Crystal; System; Method; Remark; Initial-state chemical shift of the As 3d binding energy with respect to the defect-free host, averaged over 2 atoms located 3.5 Å from the center of the defect [eV]; Initial-state chemical shift of the As 3d binding energy with respect to the defect-free host, averaged over 2 atoms located 5.2 Å from the center of the defect [eV]; Initial-state chemical shift of the As 3d binding energy with respect to the defect-free host, averaged over 2 atoms located 5.3 Å from the center of the defect [eV]; Initial-state shift in As 3d core-electron binding energy (ΔCEBE) from its perfect-crystal value, for a single atom 5.9 Å from the defect center [eV]
GaAs; Ga antisite on the As site paired with a Si substitutional on As, charge state -1; r2SCAN; "such values missed their lab check; one k-point can split like atoms by about 0.3 eV"; -0.39; -0.24; -0.23; -0.13